First-principles data

compound  space group  case  theory  remark  result
Rh4YSm3  Im-3m  -  DFT (PBEsol)  -  density of electronic states g(E) within roughly 0.4 eV on either side of the Fermi level 3.161 states/eV per atom; spin polarization near the Fermi level 83.99 %; largest local magnetic moment (spin contribution) 5.408 μ_B; enthalpy of mixing ΔH_mix from the Pm-3m end members SmRh and YRh 14.67 meV/atom
Cu5FeAg10  I4mm  distant pair  r2SCAN meta-GGA  -  density of electronic states g(E) within roughly 0.4 eV on either side of the Fermi level 0.381 states/eV per atom; spin polarization near the Fermi level -27.01 %; net μ_spin per cell 6.329 μ_B; largest local magnetic moment (spin contribution) 3.187 μ_B
Zn3Cu4Mg  P4/mmm  In incorporated on the Zn sublattice (site 3 of 3), sublattice concentration 1/12  r2SCAN meta-GGA  -  density of electronic states g(E) within roughly 0.4 eV on either side of the Fermi level 0.248 states/eV per atom
Al8C3N4  R-3m  Se substituting for C (4-fold site), 1 in 12  optB86b-vdW  -  density of electronic states g(E) within roughly 0.4 eV on either side of the Fermi level 0.056 states/eV per atom
MgNiSi  P4/nmm  neutral Mg interstitial, 48-atom cell  MS-B86bl  doubtful: a label or description may not fit the structure that was computed  density of electronic states g(E) within roughly 0.4 eV on either side of the Fermi level 0.473 states/eV per atom
pyrite-type palladium diselenide  -  Ca incorporated on the Pd sublattice, sublattice concentration 1/16  r²SCAN+SOC  -  density of electronic states g(E) within roughly 0.4 eV on either side of the Fermi level 0.533 states/eV per atom
Ca2HfZrSb4  P2/m  neutral Ca vacancy (site 1 of 2), 32-atom cell  HSE06 hybrid DFT  -  density of electronic states g(E) within roughly 0.4 eV on either side of the Fermi level 0.197 states/eV per atom
Ca6Al2O  C2/m  neutral O interstitial, 36-atom cell  HSE06 hybrid DFT  -  density of electronic states g(E) within roughly 0.4 eV on either side of the Fermi level 0.525 states/eV per atom
Ni4CeB  P6/mmm  neutral Ni monovacancy (6-fold site), cell size N_atoms = 36  HSE06 hybrid DFT  -  density of electronic states g(E) within roughly 0.4 eV on either side of the Fermi level 0.563 states/eV per atom
Hf2GeN  P63/mmc  -  r2SCAN meta-GGA  -  density of electronic states g(E) within roughly 0.4 eV on either side of the Fermi level 0.364 states/eV per atom
InAu3Mg4  R-3m  -  HSE06 hybrid DFT  -  density of electronic states g(E) within roughly 0.4 eV on either side of the Fermi level 0.252 states/eV per atom
NiGdP  P63/mmc  Se incorporated on the P sublattice, sublattice concentration 1/12  r2SCAN meta-GGA  -  density of electronic states g(E) within roughly 0.4 eV on either side of the Fermi level 0.359 states/eV per atom; spin polarization near the Fermi level 29.59 %; net μ_spin per cell 87.04 μ_B; largest local magnetic moment (spin contribution) 6.866 μ_B
GdH3  P-3c1  neutral Li interstitial, 24-atom cell  PBEsol+U  -  density of electronic states g(E) within roughly 0.4 eV on either side of the Fermi level 0.081 states/eV per atom; net μ_spin per cell 42.37 μ_B; largest local magnetic moment (spin contribution) 6.879 μ_B
Ru3Nb2TaGeSi2  Amm2  -  DFT (PBEsol)  -  density of electronic states g(E) within roughly 0.4 eV on either side of the Fermi level 0.671 states/eV per atom; frequency of the highest optical mode at Γ in the computed cell 407.6 1/cm
Ta4WRu3  I4/mmm  -  HSE06 hybrid DFT  -  density of electronic states g(E) within roughly 0.4 eV on either side of the Fermi level 0.599 states/eV per atom
Sr2Pd4AuGa3  P-4m2  neutral Sr vacancy, 30-atom cell  HSE06 hybrid DFT  -  density of electronic states g(E) within roughly 0.4 eV on either side of the Fermi level 0.340 states/eV per atom